Simulation summary

Formula  Symmetry  System  Method  E_surf of the energetically preferred (100) termination in the Nd-rich limit [J/m²]
Nd2Nb3Si4  P21/c, No. 14  face: (1 0 0), rich: Nd  r2SCAN  1.39